Q: What does r2SCAN meta-GGA give for a Zn atom (bonded to 4 O; 2.99 Å from the defect) at interstitial H (charge -1; as H on metal; nearest metals Zn at 1.5 Å, Ga at 2.5 Å, Ga at 2.7 Å, In at 2.9 Å and Ga at 3.0 Å) in amorphous InGaZnO4 (cooled at 3 K/ps) (remark: such values missed their lab check; a learned potential made the glass; usually not the lowest form at this charge; includes a lasting rearrangement of the glass)?
A: The ⁶⁷Zn quadrupolar coupling constant C_Q is 18.5 MHz and the EFG tensor asymmetry is 0.72.

Task: estimate the transition-state theory on HSE06-D3(BJ)//r²SCAN+rVV10 result for the reaction O-H* + ZrCl4 → O-ZrCl3* + HCl at a full inhibitor layer of (dimethylamino)trimethylsilane (bound by SiMe3(NMe2) + H* → SiC3H9* + C2H7N; 2.8 per nm²) on amorphous SiO2 with 4.1×10¹⁴ OH/cm² (1.45 nm² cell, gas at 10 Pa) (remark: not checked against measurements; one patch of a glass that a learned potential made; the slab has a lower form; with estimated vibrations).
Answer: Arrhenius activation energy referenced to the adsorbed state at 250 °C 1.22 eV, log10 of the rate constant from the adsorbed state in s⁻¹ at 250 °C -0.6, log10(k_−1/s⁻¹) for the reverse step at 250 °C 10.5 and log10 of the reactive sticking probability at 250 °C -11.3

Q: What does r2SCAN meta-GGA give for heavily gallium-doped SiGe (F-43m, 1.5×10²¹ dopant atoms/cm³ on 6.25% of the germanium sites) (ordered alloy, periodic array of neutral dopants, at the undoped r2SCAN lattice, no spin-orbit coupling) (remark: the same calculation in HSE06 missed its lab check)?
A: The calculated ΔEg (undoped host, same hole density, jellium background) is 0.032 eV, the hole optical mass in the jellium-doped pure host at equal carrier density is 0.349 m₀ and the unscreened plasma energy of the undoped host at the same hole concentration with a jellium background is 2.41 eV.

Task: estimate the r²SCAN+rVV10 result for the reaction Si-N + NH3 → Si-NH2 + H-N of one molecule with one Si-N bond in amorphous SiOCN with 11% H (modelled as Si40O40N18C10H14) (at one 1.73 Å bond picked as typical, with the attacked Si bonded to 2 O, 1 N and 1 C, and the leaving N to 3 Si at angles of 116° and 118° to the bond) (remark: the glass is a bond-switching model; the attacked bond doesn't fully break).
Answer: ΔZPE of reaction (vs. free molecule + bare glass) 0.13 eV